Simulation summary

When a Zn atom (bonded to 3 O at 1.92 to 1.93 Å) in amorphous Ga-Zn mixed oxide with a molar Ga-to-Zn ratio of 1:5 (no defects, quench #5) is calculated with r²SCAN (remark: such values missed their lab check; a learned potential made the glass), the quadrupole coupling C_Q of ⁶⁷Zn is 45.7 MHz and the field-gradient asymmetry η is 0.19.